Computed values

Crystal; Space group; Case; Theory; Atomic spin population (Voronoi partitioning) [electrons]
monoclinic HfO2; No. 14; Ta replacing Hf complexed with S replacing O, charge -1, spin 1, on the O site with 3 Hf at a mean 2.08 Å, about C1 symmetry, nucleus: Ta with 6 O at 2.14 to 2.24 Å and 1 S at 2.33 Å, part of the defect and with the most spin; r2SCAN on HSE06 geometries; 1.186